DFT results

With HSE06-D3(BJ)//r2SCAN+rVV10, we obtain for the etch step (*O)3Si(OSi(CH3)3) + HF(g) → (*O)3SiF + Si(CH3)3(OH)(g) (HF replacing OSi(CH3)3) on amorphous SiO2 with 2.1 OSiMe3 and 2.1 OH per nm² (at the Si that starts bonded to O at 1.59, O at 1.61, O at 1.65 and O at 1.65 Å, whose 1.59 Å bond breaks, 1.45 nm² cell) (remark: r2SCAN+rVV10 missed its lab check on barriers; one patch of a glass that a learned potential made; one site of one small amorphous model) an energy barrier from the adsorbed reactants to the transition state of 1.16 eV, an ETS (relative to separated reactants) of 0.76 eV and a backward barrier from the surface-bound products of 1.12 eV. Calculations on the reaction Si-H* + SiMe3Cl → Si-SiMe3* + HCl (ligand exchange on a hydrogen-ended surface) on 2×1-reconstructed Si(100) with each dimer atom terminated by one H (surface cell area 1.18 nm²) with rev-vdW-DF2//r2SCAN+rVV10 (remark: not checked against measurements) yield an activation barrier from the adsorbed state of 1.72 eV, a TS energy vs. separated reactants of 1.42 eV, a backward barrier from the adsorbed products of 0.67 eV and an overall barrier height, largest energy difference between any state and a later, higher one, counting desorption of 1.72 eV. With RPBE//r2SCAN+rVV10, we obtain for the reaction H* + H* → H2(g) (recombinative desorption) at two top atoms that surface each other across a trough (Si-H and Ge-H) on H-covered Si(110) (1.25 nm² cell) (remark: r2SCAN+rVV10 missed its lab check on barriers) an energy barrier of 1.99 eV and a backward barrier from the adsorbed products of 0.25 eV.